the reaction Rh(hfac)(CO)* → Rh(CO)* + hfac* on Rh(111), hfac: hexafluoroacetylacetonate; RPBE//rev-vdW-DF2 (remark: this method puts whole depositions too far uphill); reaction energy (each species adsorbed separately) 0.25 eV
O(2×2)/Ru(0001) surface with hcp-site O at 1/4 ML coverage, Si atom (in C6H18N3Si; bonded to 3 N, and to O of the surface) of reacted SiH(NMe2)3 (split into C6H18N3Si (on O) and H (on Ru)), adsorbed at a surface density of 0.99 × 10¹⁴ per cm²; PBEsol ΔSCF on r²SCAN+rVV10 geometries (remark: not checked against measurements; other products may be lower); core-level Si 2p3/2 binding-energy shift (relative to Si bonded to H and 3 N in gaseous SiH(NMe2)3, after adding the adsorbate-free surface's work function) 0.80 eV
a-Ta₂O₅ slab with 4.7 surface OH per nm², inhibitor layer of pyridine (bound by pyridine → pyridine*), 1.27 nm² surface unit cell; ωB97M-V//r²SCAN+rVV10 (remark: r2SCAN+rVV10 missed its lab check on layers' densities and losses; one more molecule would fit; one patch of a glass that a learned potential made; the slab has a lower form); saturation coverage (until sites run out or further molecules gain over 0.5 eV less than the first) 1.6 molecules per nm²
gaseous Ga(C5Me5)Me, name: methyl(pentamethylcyclopentadienyl)gallium; ωB97M-V//ωB97X-D3(BJ); Ga 4s share of the extra electron's orbital in the rearranged anion 34 %; C 2p share of the extra electron's orbital in the rearranged anion 29 %; Ga 4p share of the extra electron's orbital in the rearranged anion 25 %; C 2s share of the extra electron's orbital in the rearranged anion 5 %; root-mean-square radius of the extra electron's orbital in the rearranged anion 2.1 Å
H-terminated Si(111) surface, one H atop each top Si atom, after Cl substitution of 2.6 H nm⁻², surface unit cell of 1.15 nm²; HSE06//r²SCAN+rVV10 (remark: r2SCAN+rVV10 missed its lab check on level shifts); highest occupied level of the slab (relative to vacuum) -5.75 eV; lowest unoccupied level of the slab (relative to vacuum) -4.05 eV
InGaZnO₄ in a low-density amorphous state at 5.24 g/cm³, Zn atom (bonded to 4 O; 3.50 Å from the defect) at interstitial H (charge +1; as a hydroxyl; nearest metals Zn at 2.5 Å, Zn at 2.6 Å, Zn at 2.6 Å, In at 2.7 Å and In at 3.2 Å); HSE06 on r²SCAN geometries (remark: such values missed their lab check; a learned potential made the glass; includes a lasting rearrangement of the glass); quadrupole coupling C_Q of ⁶⁷Zn 20.5 MHz
monoclinic hafnia, Nb-for-Hf substitution adjacent to an O vacancy defect, O site, CN = 3 (Hf), d_avg = 2.08 Å, M = 0 μB (q = +3), 1 μB (q = +2); r²SCAN (remark: the pair isn't bound at some charges; from an extrapolated curve; such barriers missed their lab check, and real ones can be far lower); classical capture barrier from the configuration-coordinate curves (electron capture at charge +3) 0.50 eV
gaseous CoI(CO)3, name: tricarbonyliodocobalt; ωB97M-V//ωB97X-D3(BJ) (remark: a ground state's spin is unsure); electronic energy of the singlet relative to the triplet 0.51 eV
hydroxylated α-Al₂O₃ substrate, (0001) face, bridging OH site density 15.3 nm⁻², reaction O-H* + Hf(OMe)4 → O-Hf(OMe)3* + MeOH (first ligand exchange), surface cell area 1.37 nm²; r²SCAN+rVV10 (remark: not checked against measurements); adsorption energy before reaction (negative if bound) -2.06 eV; reaction energy (from the separated reactants to the separated products) -1.54 eV; reaction energy (from the separated reactants to the separated products, at the best site found) -1.65 eV; reaction energy (from the separated reactants to the adsorbed products, before desorption) -2.33 eV; desorption energy of the gaseous product 0.80 eV
splitting of CHCHCHCCH* into CHCHCH* and CHC* on the NiSi₂(111) surface with silicon as the outermost layer; harmonic transition-state theory on r²SCAN+rVV10//rev-vdW-DF2 (remark: the same calculation in rev-vdW-DF2 missed its lab check on barriers); log10 of the forward rate constant in s⁻¹ (200 °C) 0.2; log10 of the forward rate constant in s⁻¹ (300 °C) 2.5; log10 of the forward rate constant in s⁻¹ (400 °C) 4.2; log10 of the backward rate constant in s⁻¹ (300 °C, per site at unit coverages) 7.9
C-type dysprosia, interstitial Li; DD-RSH-CAM; distance from the Li atom to its nearest neighbour, O (charge +1) 1.83 Å; distance from the Li atom to its nearest neighbour, O (charge 0) 1.81 Å
normal Al-O bond near the interface of a-Al₂O₃ on a-InGaZnO₄, 0.3 Å into the amorphous InGaZnO4 from interface 1, total charge 0, reaction: among the atoms of Al-O + HF, a step that breaks In-O, In-O, In-O, In-O, In-O, O-Al and O-H and forms In-F, In-O, In-O, In-O, In-O, O-Al and O-H; r²SCAN (remark: one path at one site in one model; a more direct path may be much lower; may include a change elsewhere in the stack; only H's modes are counted, with one too many at the saddle; not checked against measurements); zero-point correction to the forward barrier (with hydrogen) -0.076 eV; zero-point correction to the forward barrier (with deuterium) -0.054 eV; zero-point correction to the reverse barrier (with hydrogen) -0.038 eV; zero-point correction to the reverse barrier (with deuterium) -0.027 eV; zero-point correction to the reaction energy (with hydrogen) -0.039 eV; zero-point correction to the reaction energy (with deuterium) -0.027 eV
NiAl(110), Al/Ni-terminated: cyclo[C(CH₂CH₃)CH₂CH₂CH₂CH]* → cyclo[C(CH₂CH₃)CH₂CH₂CHCH]* + H*; optB88-vdW//rev-vdW-DF2 (remark: not checked against measurements); reaction energy (each species adsorbed separately) 0.59 eV
β-Si₃N₄(0001) slab carrying 6.0 OH and 6.0 NH surface groups per nm², reaction O-H* + Ru(chd)(CO)3 → O-Ru(CO)3(chd·H)* (Ru(chd)(CO)3 = tricarbonyl(1,3-cyclohexadiene)ruthenium), A = 1.50 nm², P = 10 Pa; transition-state theory on HSE06-D3(BJ)//r²SCAN+rVV10 (remark: r2SCAN+rVV10 missed its lab check on sticking probabilities; a lower path may exist; the slab has a lower form; with estimated vibrations); log10 of the rate constant of the reaction from the adsorbed state in s⁻¹ (250 °C) 1.1
2H-molybdenum disulphide (space group #194), Sr-for-Mo substitution; DD-RSH-CAM (remark: a lower state may be missing; the carriers may be the host's own); transition level above valence band (-1/-2) 0.90 eV; transition level below conduction band (-1/-2) 0.57 eV
Ge(100)-(2×1) with H-Ge-Ge-H dimers versus OH-terminated amorphous SiO₂ (4.1 groups/nm²), initial uptake of SiH3Cl with no inhibitor, 10 Pa precursor partial pressure; transition-state theory on optB88-vdW//r²SCAN+rVV10 (no better than guessing on published processes) (remark: r2SCAN+rVV10 missed its lab check on sticking probabilities; first steps on ideal surfaces, not a film's selectivity; one patch of a glass that a learned potential made; the slab has a lower form; this approach missed its lab check on selectivity); log10 of the uptake rate on H-terminated Ge over that on SiO2 (400 °C) -4.2; log10 of the uptake rate on H-terminated Ge over that on SiO2 (500 °C) -3.4; log10 of the uptake rate on H-terminated Ge over that on SiO2 (600 °C) -2.8